Computed values

r2SCAN+SOC run on intermetallic Ba5SrZn6Ga2 (P1), middle pair (remark: doubtful: it includes the strain energy of another functional's geometry) finished: defect–defect interaction energy (negative if attractive) = -0.001 eV